DFT results

Compound; Space group; System; Functional; Remark; Defect formation energy [eV]
Al2BaGa2Sr; P4mm; neutral hydrogen interstitial, 24-atom cell, from the pure elements; r2SCAN+SOC; -; -0.49
HfPt2Ag; P4/mmm; neutral Pt-on-Hf antisite, 32-atom cell, from the pure elements; r2SCAN+rVV10; doubtful: it includes the strain energy of another functional's geometry; 3.08
AlIn2N3; P3m1; neutral aluminum vacancy defect (site 1 of 2), 36-atom cell, from the pure elements; PBEsol; doubtful; 8.00
BaLa2Zn3; P4/mmm; neutral zinc vacancy defect (13-fold site), 24-atom cell, from the pure elements; r2SCAN+SOC; doubtful: it includes the strain energy of another functional's geometry; 0.81
Ca3Au2Ga7; C2/m; neutral Ca interstitial, 36-atom cell, from the pure elements; PET-OMat-S (machine-learned potential); -; 1.31
Se; P212121; neutral Se vacancy (site 1 of 4), 32-atom cell, from the pure elements; r2SCAN+D3(BJ); -; 0.18
HfS2SnTe2; P-3m1; neutral tellurium vacancy defect, 24-atom cell, from the pure elements; optB88-vdW; -; 3.15
Ge4SeSn3Te6; Cm; neutral selenium-on-tellurium antisite defect (site 6 of 6), 42-atom cell, from the pure elements; vdW-DF-cx; doubtful: it includes the strain energy of another functional's geometry; -0.26
Ca2NiSn2; C2/m; neutral nickel-on-tin antisite defect (9-fold site), 30-atom cell, from the pure elements; PET-OMat-S (machine-learned potential); -; 1.54
Zr3Co2PdAl3; P31m; neutral Zr vacancy, 27-atom cell, from the pure elements; PET-OMAD-S (machine-learned potential); -; 3.59
GaGeLaPd2; P4/nmm; neutral palladium vacancy defect (5-fold site), 30-atom cell, from the pure elements; r2SCAN; -; 1.95
Ge4TaZr5; P4/m; neutral zirconium vacancy defect (6-fold site), 30-atom cell, from the pure elements; vdW-DF-C09; doubtful: it includes the strain energy of another functional's geometry; 4.03